{"compound": "Ba3Si6N2O12", "space_group": "P-3", "system": "+2% uniaxial strain along [1-100]", "method": "DFT (PBEsol)", "volume [Å³ per atom]": 14}
{"compound": "C3Si5", "space_group": "Pm", "method": "GFN1-xTB (tight binding)", "volume [Å³ per atom]": 14}